Calculated properties

* Ga3BN3P in P3m1: HSE06 a-axis length 3.182 angstrom, c-axis lattice parameter 10.54 angstrom, ρ 5.260 g cm⁻³, mean nearest-neighbour distance 1.859 angstrom, closest atom–atom distance 1.584 angstrom
* Pb$_{3}$Sn$_{3}$Se$_{2}$Te$_{4}$ in Cm: EV93 calculated largest gap near E$_{F}$ 0.611 eV, calculated occupied-unoccupied gap 0.611 eV
* Sc4GeCBi in P21/m, Cd substituting for Bi, 1 in 4: HSE06 density of electronic states g(E) within roughly 0.4 eV on either side of the Fermi level 0.337 states/eV per atom
* RhAl$_{3}$ in P4$_{2}$/mnm, point defect Fe$_\text{Rh}$, 1 of 8 replaced: LDA (remark: doubtful: it includes the strain energy of another functional's geometry) ΔE$_{sub}$ 0.86 eV
* Sc2InSe in R-3m: PBEsol density of electronic states g(E) within roughly 0.4 eV on either side of the Fermi level 0.513 states/eV per atom
* (001) ScPdGa surface in Pnma, t$_{film}$ = 15.0 Å: r2SCAN+SOC surface energy σ 1.89 J/m^2
* InAl2P2As in P63mc: HSE06 calculated largest gap near E$_{F}$ 1.569 eV, calculated occupied-unoccupied gap 1.569 eV
* InGa$_{3}$PAs$_{3}$ in Amm2, point defect Ge$_\text{Ga}$ (next to 2 As and 2 P), 1 of 12 replaced: r2SCAN a-axis length 4.065 angstrom, b-axis length 8.118 angstrom, c-axis lattice parameter 11.51 angstrom, ⟨d$_{NN}$⟩ (dopant site, 4-fold coordination) 2.535 angstrom, change in cell volume per atom 1.012 %